Calculated properties

We ran detailed balance with unit sticking on rev-vdW-DF2 on c-CH(CH3)CH2CH2CH2CH2/Ru(0001) (remark: this method missed its lab check on binding energies) and found that its log10 of the desorption rate constant in s⁻¹ (200 °C) is 8.5, its log10 of the desorption rate constant in s⁻¹ (300 °C) is 9.9 and its log10 of the desorption rate constant in s⁻¹ (400 °C) is 10.9.
We ran ωB97M-V/SMD//B3LYP-D4 on aqueous-phase H3PO4 attack cleaving the Si–O linkage of a SiF3-OB(OH)2 cluster representing borosilicate glass (with 3 extra explicit water molecules and 1 M etchant, via an associative route) (remark: this method missed its lab check; rough, as its top isn't a saddle) and found that its Gibbs energy barrier at 25 °C (largest rise from the reactants or any minimum reached first) is 27.8 kJ/mol and its log10 of the Eyring rate per bond in s⁻¹ (25 °C, 1 mol/L of etchant) is 7.9.
When the gas-phase EI fragmentation pathway WO2H2 + e⁻ → W(O)H2 + O⁺ + 2e⁻ is calculated with ωB97M-V//ωB97X-D3(BJ) (remark: not checked against measurements), the thermochemical threshold energy at 0 K is 21.09 eV.
We ran TASK on r2SCAN geometries on InGaZnO4 (R3m) with Ta on 6.25% of the Ga sites (7.7×10²⁰ cm⁻³) (crystal with Ga and Zn in separate layers, periodic array of neutral dopants, at the undoped r2SCAN lattice, no spin-orbit coupling) (remark: not checked against measurements) and found that its dopant scattering potential for electrons (rms matrix element times cell volume, between states 0.60 Å⁻¹ apart and 1.09 eV from the band edge) is 28 eV Å³.
When the elementary step SiH3CH3* + * → SiH2CH3* + H* on Cu(111) is calculated with RPBE//rev-vdW-DF2 (remark: the reactant is unbound in this method, so this means little), the activation barrier from the adsorbed reactant is 0.08 eV.
We ran PBE0-D3(BJ) on gaseous CH3CH2C(O)CHCHCCH and found that its dipole moment is 2.67 D, its HOMO energy is -7.41 eV, its theoretical HOMO-LUMO gap is 5.16 eV, its zero-point energy is 335.2 kJ/mol and its standard entropy at 298 K is 383 J/(mol K).
We ran DFT-LDA on Lu/Nb co-substituted Pca2₁ Hf0.5Zr0.5O2 (Lu on 12.5% of cation sites, Nb on 12.5% of cation sites) (stress-free boundary conditions, one quasirandom Hf12Zr12Lu4Nb4O64 simulation cell, whole-cell polarization switching that swaps polar and spacer layers) (remark: not checked against measurements) and found that its energy of the reversed state relative to the start, with the dopants left in place is -4.3 meV per formula unit and its spontaneous polarization (half the charge switched along c) is 57.0 μC/cm².
We ran PBE0-D3(BJ)//ωB97X-D3(BJ) on the gas-phase ion-pair formation e⁻ + LuI3 → LuI2⁺ + I⁻ + e⁻ (remark: not checked against measurements) and found that its thermochemical threshold energy at 0 K is 7.57 eV.
We ran CCSD(T)//PBE0-D3(BJ) on the gas-phase reaction InCl2(OMe) → InHCl2 + HCHO (remark: not checked against measurements) and found that its reaction enthalpy at 298 K is 92.0 kJ/mol.
We ran RPBE ΔSCF on r2SCAN+rVV10 geometries on a surface Ru atom (bonded to H, 6 Al and 4 Ru, and to Si of the adsorbate; 0.1 Å above the adsorbate-free surface's top heavy atom; one of 2 alike) beside reacted SiH2Cl2 (split into ClSi (on Ru), 2 × H (on Ru) and Cl (on Al and Ru)) on clean RuAl(110) (adsorption density 1.00 nm⁻²) (remark: its lab check passed, but had no case like this; other products may be lower) and found that its core-level Ru 3d5/2 binding-energy shift (relative to the substrate's own line) is 0.34 eV.
We ran ωB97M-V//ωB97X-D3(BJ) on NH2⁻ formation from gaseous CH2NH2 by electron-induced dipolar dissociation with loss of CH2⁺ (parent molecule: aminomethyl radical) (remark: not checked against measurements) and found that its thermochemical threshold energy at 0 K is 14.01 eV.
When an O atom (bonded to W) of intact adsorbed WOCl4 on OH-terminated amorphous Al2O3 (7.2 OH nm⁻²) (adsorption density 0.90 nm⁻²) is calculated with r2SCAN+rVV10 (remark: one small patch, and a learned potential made the glass; the surface is metastable, as it has a lower form; a bond of the surface opens), the bond length O-W is 1.68 Å and the height above the adsorbate-free surface's top heavy atom is 2.3 Å.